First-principles data

[HSE06] orthorhombic ZrV2C [Cmcm]: density of states within about 0.2 eV of the Fermi level = 0.511 states/eV per atom
[r²SCAN] beta-LiAl [Fd-3m], +0.75% biaxial strain in the (110) plane: density of states within about 0.2 eV of the Fermi level = 0.154 states/eV per atom, mean Fermi velocity = 5.291 10⁵ m/s, Drude plasma energy (mean over directions) = 2.558 eV, resistivity times mean free path, ρλ (mean over directions) = 43.07 10⁻¹⁶ Ω m², energy relative to the unstrained cell = 0.704 meV/atom, mean in-plane stress, positive in tension = 0.931 GPa